Computed values

At the PBEsol level, Br2 Hf1 I4 Li2 [C2/m, monoclinic] shows a low-frequency dielectric constant of 11.